Calculated properties

compound & theory & remark & Mo-Cl bond length within the adsorbate [Å] \\
\hline
Mo(CH3)Cp2Cl adsorbed on Mo(110) & rev-vdW-DF2 & some starts fell apart, so it may be short-lived & 2.68 \\